Formula; Symmetry; Theory; Calculated energy band gap [eV]
Si3Ge5; R3m, rhombohedral; GW (G₀W₀@r²SCAN); 0.89
platinum zinc silicide (Pt2ZnSi2); C2/m, monoclinic; HSE06; 0.00